Calculated properties

ωB97M-V/C-PCM//B3LYP-D4 gives the aqueous-phase hydrolysis of the Si-O linkage by H₃O⁺ in the SiF₃-OSiH₃ cluster representing SiO₂ (6 further explicit waters, etchant at 1 mol/L, associative path) (remark: this method missed its lab check; rough, as its top isn't a saddle; probably too high, as the hydronium must stay beside the bond) a largest free energy barrier at 25 °C measured from the reactants or any preceding minimum of 55.8 kJ mol⁻¹ and a base-10 logarithm of the per-bond Eyring rate in s⁻¹ at 25 °C and an etchant concentration of 1 mol L⁻¹ of 3.0.
PBEsol on r2SCAN geometries gives vacancy-mediated cobalt diffusion in hexagonal hafnium diboride (HfB₂) (space group P6/mmm) (on Hf's site, paired with a vacancy of Hf, rich limits set by the pure elements or spontaneous vacancies, ignoring other compounds) (remark: the same calculation in r2SCAN missed its lab check; may not be converged with the cell's size; an upper bound; diffusion in real samples may be far faster) an activation energy of diffusion with equilibrium vacancies, Hf-rich of 9.87 eV and an activation energy of diffusion with equilibrium vacancies, B-rich of 6.64 eV.
PBEsol ΔSCF on r2SCAN+rVV10 geometries predicts that a surface In atom (bonded to 3 As, and to N of the adsorbate; 0.4 Å below the adsorbate-free surface's top heavy atom) beside intact adsorbed SiMe3(NMe2) on bare In₀.₅Ga₀.₅As(110) surface (coverage 0.69 per nm²) (remark: its lab check passed, but had no case like this; the alloy is an ordered stand-in; its calibration, in a metal, may not carry over) has a BE(In 3d5/2) relative to E_vac of the surface prior to adsorption (single-line experimental calibration) of 449.01 eV.
LAK on r2SCAN geometries predicts that an In atom (bonded to 6 O; to 5 O without the defect; 2.63 Å from the defect) at interstitial H (charge -1; as a hydroxyl; nearest metals In at 2.5 Å, In at 2.6 Å, In at 2.7 Å, In at 2.7 Å and In at 3.0 Å) in amorphous mixed oxide of indium, gallium and zinc in the atomic proportions 10:1:1 (remark: such values missed their lab check, which had only other elements; a learned potential made the glass; it may ionize in a larger cell; metals trap two of the electrons, and in HSE06 such forms are almost never as stable as charge +1; includes a lasting rearrangement of the glass) has a C_Q (e²qQ/h) of ¹¹⁵In of -127 MHz.
HSE predicts that N on O's site next to Y on Hf's site in monoclinic HfO2 (space group P21/c) (in its lowest form at each charge) (remark: the supercell may bias an open shell's anisotropy; not checked against measurements) has a P_min (q = +3, E_F at VBM), lowest principal value of the elastic dipole tensor P_ij (P > 0 for expansion) of 9.5 eV, an elastic dipole tensor, middle principal component, q = +3, E_F at VBM, positive if the defect expands the lattice of 18.8 eV and a largest principal elastic dipole component, q = +3, Fermi level referenced to and set at the VBM (positive sign for lattice dilation) of 23.6 eV.
rev-vdW-DF2 gives CCHCHCHC adsorbed on the Al/Ru-terminated RuAl(110) surface a sum of net atomic Bader charges over the adsorbate of -1.35 e, a work function shift on adsorption at 1 adsorbate per 1.01 nm² of -0.39 eV and a maximum harmonic vibrational wavenumber of the adsorbate of 3068 cm^-1.
B3LYP-D4/C-PCM gives the third transition state in the aqueous cleavage of the Si-O bond of SiF3-OAl(OH)2(H2O) (a cluster model of a silicate of Al) by F⁻ (3 further explicit waters, etchant at 1 mol/L, associative path; at this point: Si-O forms) a Si–O(leaving group) distance of 1.720 angstrom, an imaginary frequency magnitude of 81 cm^-1, a Si-O distance (forming bond) of 3.036 angstrom and an angle between the incoming and leaving groups at the reaction center of 73 °.
HSE06 ΔSCF gives an O atom (bonded to 1 Ga at 1.81 Å, 1 Zn at 1.91 Å and 1 In at 2.21 Å; 5.6 Å from the defect's centre; 1.7 Å into the amorphous InGaZnO4 from the interface) at an O vacancy with added 2 H (charge +4; 1.9 Å into the amorphous InGaZnO4 from the interface) in a stack of a-Al₂O₃-coated a-InGaZnO₄ (remark: atoms' shifts narrowly missed their lab check; one small model of the interface; includes a wider rearrangement of the stack; atoms move off their sites; the passivant doesn't stay bonded at the defect) an O 1s BE shift vs. the same atom without the defect of 1.09 eV.